- Lu4Te3S4 in C2/m: hybrid DFT (HSE06) calculated smallest direct gap 2.090 eV